Calculated properties

crystal, symmetry, case, functional, remark, WF [eV]
Nb2Se3, P3m1, "2D slab, 3-layer-thick film", r2SCAN+D3(BJ), doubtful, 5.3
(110)-oriented Pd5Au4Bi surface, P4/mmm, t_film = 9.5 Å, HSE, doubtful, 4.9
(110)-oriented AgCu2Zn3 surface, P4/mmm, t_film = 6.0 Å, HSE, -, 4.5
Rb2Co2NiS4, Fmmm, "(110) surface, 7.3 Å film", vdW-DF2, -, 4.1